When VMo2GeSi5 [Cm] is calculated with DFT-LDA, the electronic density of states near the Fermi level (within about 0.2 eV) is 0.347 states/eV per atom. When ordered Al0.75Ga0.25P [P-43m] (+0.75% uniaxial strain along [001]) is calculated with GGA-PBEsol, the energy relative to the unstrained structure is 0.315 meV per atom and the applied uniaxial stress (σ > 0 for tension) is 0.657 GPa. When GaBSb2 [P-4m2] is calculated with r2SCAN+D4, the volume per atom is 23 Å3/atom. We ran r²SCAN on tungsten mononitride (WN) [P63/mmc] (+3% biaxial strain in the (0001) plane, other dimensions held) and found that its electronic density of states near the Fermi level (within about 0.2 eV) is 0.319 states/eV per atom, its energy relative to the unstrained structure is 49.90 meV per atom and its average in-plane stress (tensile positive) is 24.89 GPa. When ordered Si0.5Ge0.5 [Imm2] is calculated with MACE-MPA-0 (machine-learned potential), the B0 is 79 GPa. When NaBaFeF6 [P-31c] is calculated with r²SCAN, the magnetization M is 0.6 μ_B/atom. When MoSSe [P-3m1] is calculated with PBE+D3(BJ), the ε(0) is 14. We ran MACE-MPA-0 (machine-learned potential) on Co3Pd2Ni2 [R3m] and found that its ΔHf is 0.1 eV atom⁻¹.